Calculated properties

r²SCAN+rVV10 run on Rb2CeCu2Se4 in C2/m finished: DOS effective mass m_d* of the conduction band = 23 mₑ, effective density of states in the conduction band at room temperature = 2.8e+21 cm⁻³, ΔE to next CB = 0.00 eV, m_h* = 1.3 mₑ, m*_DOS,h = 4.5 mₑ, 300 K effective density of valence-band states N_V = 2.4e+20 cm⁻³
r²SCAN+rVV10 run on C36H36N2O3Zn in C2 finished: DOS effective mass m_d* of the conduction band = 15 mₑ, effective density of states in the conduction band at room temperature = 1.4e+21 cm⁻³, ΔE to next CB = 0.03 eV, m_h* = 15 mₑ, m*_DOS,h = 8.3 mₑ, 300 K effective density of valence-band states N_V = 6e+20 cm⁻³